Simulation summary

| formula | space group | system | method | remark | result |
|---|---|---|---|---|---|
| 4H-SiC(000-1) surface terminated by one H on every topmost C atom | - | removal of one surface atom as Si(g), 0.98 nm^2 surface supercell | RPBE//r2SCAN+rVV10 | not checked against measurements; an upper bound; on the hexagonally stacked one of this polytype's two terraces | removal energy (at the easiest site found, with any ligands taken from the surface) 11.65 eV |
| gaseous InEt | - | name: ethylindium | G0W0@ωB97X-D3(BJ)//ωB97X-D3(BJ) | - | binding energy of occupied level 1 (counted from the highest, with levels of like energy grouped) 7.3 eV |
| rutile GeO2 | P42/mnm | Cu on Ge's site, net spin 4 μB at charge +1 and 3 μB at charge 0 | HSE | - | transition level above valence band (+1/0) 0.06 eV; transition level below conduction band (+1/0) 3.72 eV |
| Mo | Im-3m | randomly placed I atoms on Mo sites, 6.0 per 100 lattice sites | r2SCAN on PBEsol geometries | - | density of states at the Fermi level 0.59 states/(eV atom) |
| bare NiAl(110) | - | ordered monolayer of the carboxylic acid C12H24O3 (R-COOH → RCOO* + ½ H2, R = 11-hydroxyundecyl), 3.46 molecules per nm², 2 per cell | BEEF-vdW on rev-vdW-DF2 geometries | not checked against measurements | reaction energy per molecule (from the uncoated surface and the gas, negative if favourable) -2.19 eV; work function of the uncoated surface 4.89 eV |
| α-cristobalite SiO2(101) with 4.9 single silanols per nm² | - | band of the bend of OH bonded to Si (mixed with the Si-O stretch of OH bonded to Si; one mode per cell) at the reacting site before the step O-MoCl4* + N2H4 → O-MoCl3(NHNH2)* + HCl (earlier: MoCl5 binds at O-H and loses Cl as HCl), 1.6 nm² cell | rev-vdW-DF2 | such values missed their lab check in r2SCAN+rVV10 | harmonic wavenumber 877 cm-1 |
| a-GaZnO (Ga:Zn = 1:5) | - | O atom (of those within 4 Å) whose 1s level changes most at an O vacancy holding one H (charge +1) | LAK ΔSCF on r2SCAN geometries | not checked against measurements; a learned potential made the glass; without the cell's charged background, about 0.2 eV higher per unit of positive charge; some sites include a lasting rearrangement of the glass | core-level O 1s binding-energy shift (relative to its element's mean in the defect-free film, mean over the 3 sites where it's bonded to 4 Zn) 0.30 eV |
| ordered ZnSe0.25S0.75 | P-43m, no. 215 | Re incorporated on the Zn sublattice (Re_Zn), ordered alloy | r2SCAN with HSE06 band edges | spin-orbit coupling matters here, and is left out; less sure for a partly filled d or f shell; the host's gap may be too narrow | transition level above valence band (+2/+1) 0.76 eV; transition level below conduction band (+2/+1) 2.28 eV; transition level above valence band (+1/0) 2.01 eV; transition level below conduction band (+1/0) 1.02 eV; transition level above valence band (0/-1) 2.83 eV; transition level below conduction band (0/-1) 0.20 eV |
| Ru(C5H7O2)3 adsorbed on O-modified Ru(10-15) (5.9 O adatoms per nm²) | - | 1.69 nm² cell, acac: acetylacetonate | rev-vdW-DF2 | the layer rearranges into a higher form than its reference, and a lower one may exist; the search may have missed a lower arrangement of the layer | shortest bond from adsorbate Ru to surface Ru 2.64 Å; shortest bond from adsorbate O to surface Ru 2.05 Å; shortest bond from adsorbate C to surface Ru 2.21 Å; longest C-C bond length within the adsorbate 1.51 Å; longest Ru-O bond length within the adsorbate 2.08 Å; longest C-O bond length within the adsorbate 1.37 Å |
| AlAs | F-43m, no. 216 | Si substituting for As at the Al core of a 30° Shockley partial, Burgers vector 1/6⟨112⟩, line along ⟨110⟩, glide plane (111), core structure: glide set, with its core atoms paired along the line, one defect per 16.1 Å of line | HSE06 on r2SCAN geometries | the same calculation in r2SCAN missed its lab check in Si; includes the potential of a charged line, which depends on the cell | binding energy to the dislocation (positive if they attract, Fermi level at mid-gap, charge +1 at the core and -1 in the bulk) 0.42 eV; binding energy to the dislocation (positive if they attract, charge -1) 0.05 eV |
| GaN(0001) with 0.75 ML Cl (relative to top-layer Ga) | - | reaction Ga* + Cl* + Htfac(g) → Ga(tfac)* + HCl(g) (tfac = trifluoroacetylacetonate) at a top Ga atom (originally bonded to 3 N and 2 Cl), 1.05 nm^2 surface supercell | HSE06-D3(BJ)//r2SCAN+rVV10 | not checked against measurements; the polar slab has an unscreened field | reaction energy of the ligand's uptake 0.16 eV |
| a 4-atom Sb cluster on β-Si3N4(10-10) with 4.5 NH2 and 4.5 NH per nm² | - | unreacted with the surface | rev-vdW-DF2 | the same calculation in r2SCAN+rVV10 missed its lab check | energy of the heaped or upright form less the flat-lying form -1.07 eV |
| monoclinic HfO2 | - | Lu incorporated on the Hf sublattice paired with Ti incorporated on the Hf sublattice (Lu_Hf–Ti_Hf), charge +1, spin 1, about C1 symmetry, nucleus: Lu with 7 O at 2.14 to 2.30 Å, part of the defect, 3.88 Å from the atom with the most spin | HSE | the isotropic part lacks core polarization | isotropic ¹⁷⁵Lu hyperfine coupling a -16.9 MHz; axial ¹⁷⁵Lu hyperfine coupling b (A∥ = a + 2b) -0.51 MHz |
| CoH(PF3)4(ads) → CoH(PF3)3(ads) + PF3(ads) on the Si-terminated (111) surface of CoSi2 at a N(CH3)2 precoverage of 2.7 nm⁻² | - | cell cross-section 1.49 nm^2 | harmonic transition-state theory on RPBE//rev-vdW-DF2 | may be too fast, as any rise to the separated fragments isn't counted; the reactant is unbound in this method, so this means little | log10 of the forward rate constant in s⁻¹ (200 °C) -5.1; log10 of the forward rate constant in s⁻¹ (300 °C) -1.8; log10 of the forward rate constant in s⁻¹ (400 °C) 0.5 |
| a shorted capacitor of polar (Pca21) HfO2 (111) between Ru(0001) electrodes | - | 6 cation planes thick, hcp Ru strained to fit the film, abrupt single-domain model, polarization counted from cubic fluorite, polarized from bottom to top, with one O vacancy just under cation plane 6 from the bottom (by its place in the cubic fluorite), on a site that is fourfold in the bulk, one per 45 Å², neutral cell | r2SCAN+rVV10 | not checked against measurements; the vacancy moved to another sort of site, and these values are for that one | vacancy formation energy (relative to O2 at 0 K, uncorrected) 4.31 eV; number of electrons that the defect gives the bottom electrode's own atoms (Bader) 0.01; number of electrons that the defect gives the top electrode's own atoms (Bader) 0.83 |
| CdSe | F-43m | (100) surface, 18.4 Å slab, with a stepped cut in a cell of 6.13 × 6.13 Å | r²SCAN | may depend on the slab's thickness; may be a surface state | depth of the highest filled level below the vacuum level 5.79 eV |